perovskite CaTiO$_3$ with 2 substitutional Na_Ca and 1 V_O in 8 formula units (most favorable arrangement found, cell and ions relaxed, space group P1, referred to pseudo-cubic axes a ≤ b ≤ c) was studied in PBEsol on r2SCAN+rVV10 geometries (remark: not checked against measurements), where its average Born effective charge of Na along the a axis equals 1.10 e, its bb component of the Born effective charge tensor averaged over Na sites equals 1.05 e, its mean Z*$_{cc}$(Na) equals 1.13 e, its average Born effective charge of Ca along the a axis equals 2.39 e, its bb component of the Born effective charge tensor averaged over Ca sites equals 2.42 e and its mean Z*$_{cc}$(Ca) equals 2.50 e.